| formula | case | functional | remark | result |
|---|---|---|---|---|
| amorphous In-Ga-Zn-O (In:Ga:Zn = 2:1:1) | In atom (bonded to 6 O at 2.04 to 2.34 Å), defect-free, quenched sample 4 | r²SCAN with semicore states | such values missed their lab check, which had only other elements; a learned potential made the glass; the sign means little, as η is near 1 | ¹¹⁵In quadrupolar coupling constant C_Q 169 MHz |
| amorphous In-Zn oxide (In:Zn = 1:5) | In atom (with a share of the trapped electrons; neighbours O at 2.10, 2.21 and 2.23 Å; nearest metal Zn at 2.60 Å; 4.26 Å from the defect) at interstitial H (charge -1; as a hydroxyl; nearest metals Zn at 2.3 Å, Zn at 2.3 Å, Zn at 2.6 Å, Zn at 2.7 Å and Zn at 2.9 Å) | HSE06 on r²SCAN geometries | such values missed their lab check, which had only other elements; a learned potential made the glass; it may ionize in a larger cell; metals trap two of the electrons, and in HSE06 such forms are almost never as stable as charge +1 | ¹¹⁵In quadrupolar coupling constant C_Q -304 MHz; quadrupole asymmetry parameter η 0.32 |
| amorphous In-Ga-Zn-O (In:Ga:Zn = 4:1:1) | In atom (bonded to 6 O at 2.11 to 2.49 Å), defect-free, quenched sample 2 | LAK on r²SCAN geometries | such values missed their lab check, which had only other elements; a learned potential made the glass; the sign means little, as η is near 1 | ¹¹⁵In quadrupolar coupling constant C_Q 157 MHz |
| amorphous In-Zn oxide (In:Zn = 2:1) | In atom (bonded to 6 O; 3.17 Å from the defect) at interstitial H (charge -1; as a hydroxyl; nearest metals Zn at 2.6 Å, In at 2.7 Å, In at 2.8 Å, Zn at 2.9 Å and In at 3.1 Å) | LAK on r²SCAN geometries | such values missed their lab check, which had only other elements; a learned potential made the glass; it may ionize in a larger cell; metals trap two of the electrons, and in HSE06 such forms are almost never as stable as charge +1 | ¹¹⁵In quadrupolar coupling constant C_Q 200 MHz |
| amorphous In-Ga-Zn-O (In:Ga:Zn = 3:1:1) | In atom (with a share of the trapped electrons; neighbours O at 2.12, 2.12, 2.23, 2.33 and 2.64 Å; nearest metal In at 2.78 Å; 3.52 Å from the defect) at interstitial H (charge -1; as a hydroxyl; nearest metals Zn at 2.5 Å, Ga at 2.5 Å, Zn at 2.5 Å, In at 2.6 Å and In at 2.8 Å) | LAK on r²SCAN geometries | such values missed their lab check, which had only other elements; a learned potential made the glass; it may ionize in a larger cell; metals trap two of the electrons, and in HSE06 such forms are almost never as stable as charge +1; includes a lasting rearrangement of the glass | ¹¹⁵In quadrupolar coupling constant C_Q -267 MHz; quadrupole asymmetry parameter η 0.32 |
| amorphous In-Ga-Zn oxide (In:Ga:Zn = 2:2:1) | In atom (bonded to 6 O at 2.10 to 2.31 Å), defect-free, quenched sample 4 | HSE06 on r²SCAN geometries | such values missed their lab check, which had only other elements; a learned potential made the glass | ¹¹⁵In quadrupolar coupling constant C_Q 154 MHz |
| amorphous phase of InGaZnO4 (270 K/ps quench) | In atom (bonded to 5 O at 2.08 to 2.24 Å), defect-free, quenched sample 8 | r²SCAN with semicore states | such values missed their lab check, which had only other elements; a learned potential made the glass | ¹¹⁵In quadrupolar coupling constant C_Q 272 MHz |
| amorphous In-Ga-Zn oxide (In:Ga:Zn = 2:1:2) | In atom (bonded to 6 O at 2.08 to 2.45 Å), defect-free, quenched sample 1 | LAK on r²SCAN geometries | such values missed their lab check, which had only other elements; a learned potential made the glass | ¹¹⁵In quadrupolar coupling constant C_Q 199 MHz |
| amorphous In-Ga-Zn-O (In:Ga:Zn = 2:1:3) | In atom (bonded to 6 O at 2.06 to 2.38 Å), defect-free, quenched sample 2 | DFT-r2SCAN | such values missed their lab check, which had only other elements; a learned potential made the glass; the sign means little, as η is near 1 | ¹¹⁵In quadrupolar coupling constant C_Q -291 MHz; quadrupole asymmetry parameter η 0.97 |
| amorphous In-Ga-Zn oxide (In:Ga:Zn = 1:1:2) | In atom (bonded to 5 O; to 6 O without the defect; 3.89 Å from the defect) at an O vacancy (charge +2; the missing O was bonded to 2 In and 1 Ga; nearest metals In at 2.2 Å, Ga at 2.5 Å, In at 2.5 Å, Zn at 3.4 Å and In at 3.9 Å) | LAK on r²SCAN geometries | such values missed their lab check, which had only other elements; a learned potential made the glass; includes a lasting rearrangement of the glass | ¹¹⁵In quadrupolar coupling constant C_Q 105 MHz |
| amorphous In-Ga-Zn-O (In:Ga:Zn = 5:1:3) | In atom (bonded to 6 O at 2.08 to 2.43 Å), defect-free, quenched sample 2 | DFT-r2SCAN | such values missed their lab check, which had only other elements; a learned potential made the glass | ¹¹⁵In quadrupolar coupling constant C_Q -253 MHz; quadrupole asymmetry parameter η 0.24 |
| amorphous In-Ga-Zn-O (In:Ga:Zn = 3:2:1) | In atom (bonded to 5 O; 3.11 Å from the defect) at interstitial H (charge -1; as a hydroxyl; nearest metals Ga at 2.4 Å, In at 2.8 Å, In at 2.9 Å, In at 3.1 Å and Ga at 3.1 Å) | DFT-r2SCAN | such values missed their lab check, which had only other elements; a learned potential made the glass; metals trap two of the electrons, and in HSE06 such forms are almost never as stable as charge +1; includes a lasting rearrangement of the glass | ¹¹⁵In quadrupolar coupling constant C_Q -146 MHz; quadrupole asymmetry parameter η 0.79 |
| In-Zn-O in the amorphous phase (In:Zn at. ratio 1:1) | In atom (bonded to 5 O; 3.20 Å from the defect) at an O vacancy holding one H (charge -1; as H on metal; the missing O was bonded to 2 In and 1 Zn; nearest metals In at 1.6 Å, In at 1.8 Å, Zn at 2.3 Å, In at 3.2 Å and In at 3.3 Å) | HSE06 on r²SCAN geometries | such values missed their lab check, which had only other elements; a learned potential made the glass; the structure isn't a minimum in HSE06; it may ionize in a larger cell; metals trap two of the electrons, and in HSE06 such forms are almost never as stable as charge +1 | ¹¹⁵In quadrupolar coupling constant C_Q 310 MHz |
| amorphous In-Ga-Zn oxide (In:Ga:Zn = 4:2:3) | In atom (bonded to 6 O at 2.09 to 2.51 Å), defect-free, quenched sample 1 | HSE06 on r²SCAN geometries | such values missed their lab check, which had only other elements; a learned potential made the glass | ¹¹⁵In quadrupolar coupling constant C_Q -250 MHz |
| amorphous In-Ga-Zn-O (In:Ga:Zn = 1:3:6) | In atom (bonded to 5 O at 2.05 to 2.44 Å), defect-free, quenched sample 3 | HSE06 on r²SCAN geometries | such values missed their lab check, which had only other elements; a learned potential made the glass | ¹¹⁵In quadrupolar coupling constant C_Q -396 MHz |
| In-Ga-O in the amorphous phase (In:Ga at. ratio 3:1) | In atom (bonded to 6 O at 2.11 to 2.43 Å), defect-free, quenched sample 1 | r²SCAN with semicore states | such values missed their lab check, which had only other elements; a learned potential made the glass; the sign means little, as η is near 1 | ¹¹⁵In quadrupolar coupling constant C_Q 210 MHz |
| amorphous form of In2O3 | In atom (bonded to 5 O; 3.46 Å from the defect) at an O vacancy holding two H (charge +2; as one H on metal and a hydroxyl; the missing O was bonded to 4 In; nearest metals In at 2.0 Å, In at 2.1 Å, In at 2.7 Å, In at 2.8 Å and In at 3.8 Å) | DFT-r2SCAN | such values missed their lab check, which had only other elements; a learned potential made the glass; the sign means little, as η is near 1 | ¹¹⁵In quadrupolar coupling constant C_Q 186 MHz; quadrupole asymmetry parameter η 0.96 |
| amorphous In-Ga-Zn oxide (In:Ga:Zn = 10:1:1) | In atom (bonded to 6 O at 2.12 to 2.20 Å), defect-free, quenched sample 1 | r²SCAN with semicore states | such values missed their lab check, which had only other elements; a learned potential made the glass | ¹¹⁵In quadrupolar coupling constant C_Q 118 MHz |
| amorphous In-Ga-Zn oxide (In:Ga:Zn = 1:1:4) | In atom (bonded to 5 O at 1.97 to 2.26 Å), defect-free, quenched sample 1 | r²SCAN with semicore states | such values missed their lab check, which had only other elements; a learned potential made the glass | ¹¹⁵In quadrupolar coupling constant C_Q -268 MHz |
| amorphous In-Ga-Zn-O (In:Ga:Zn = 3:1:2) | In atom (bonded to 5 O; 2.12 Å from the defect) at an O vacancy (charge +2; the missing O was bonded to 3 In; nearest metals In at 2.1 Å, In at 2.2 Å, In at 2.6 Å, In at 2.7 Å and Zn at 3.6 Å) | LAK on r²SCAN geometries | such values missed their lab check, which had only other elements; a learned potential made the glass | ¹¹⁵In quadrupolar coupling constant C_Q 199 MHz |
| amorphous In-Ga-Zn-O (In:Ga:Zn = 1:3:2) | In atom (bonded to 6 O; to 5 O without the defect; 3.81 Å from the defect) at an O vacancy holding one H (charge +1; as H on metal; the missing O was bonded to 2 Ga and 1 Zn; nearest metals Ga at 1.7 Å, Zn at 1.9 Å, Ga at 2.1 Å, Ga at 2.9 Å and In at 3.5 Å) | HSE06 on r²SCAN geometries | such values missed their lab check, which had only other elements; a learned potential made the glass | ¹¹⁵In quadrupolar coupling constant C_Q 181 MHz |
| In-Ga-O in the amorphous phase (In:Ga at. ratio 1:1) | In atom (bonded to 6 O; 2.80 Å from the defect) at an O vacancy holding one H (charge -1; as H on metal; the missing O was bonded to 3 In and 1 Ga; nearest metals Ga at 1.7 Å, In at 1.8 Å, In at 2.5 Å, Ga at 3.6 Å and Ga at 3.7 Å) | HSE06 on r²SCAN geometries | such values missed their lab check, which had only other elements; a learned potential made the glass; metals trap two of the electrons, and in HSE06 such forms are almost never as stable as charge +1 | ¹¹⁵In quadrupolar coupling constant C_Q -185 MHz |
| In-Zn-O in the amorphous phase (In:Zn at. ratio 1:2) | In atom (bonded to 6 O at 2.07 to 2.60 Å), defect-free, quenched sample 1 | LAK on r²SCAN geometries | such values missed their lab check, which had only other elements; a learned potential made the glass | ¹¹⁵In quadrupolar coupling constant C_Q 345 MHz |
| amorphous In-Ga-Zn oxide (In:Ga:Zn = 5:1:6) | In atom (bonded to 6 O at 2.14 to 2.34 Å), defect-free, quenched sample 3 | LAK on r²SCAN geometries | such values missed their lab check, which had only other elements; a learned potential made the glass | ¹¹⁵In quadrupolar coupling constant C_Q -43 MHz |